Simulation summary

Compound & Symmetry & Functional & Surface energy per unit area [J m⁻²] \\
\hline
(001)-oriented NaTaSiO$_5$ surface & C2/c, no. 15 & r²SCAN & 1.3 \\
(10$\bar{1}$3)-oriented Ni$_2$V$_4$O$_9$ surface & P$\bar{3}$c1, no. 165 & r2SCAN+rVV10 & 1.5 \\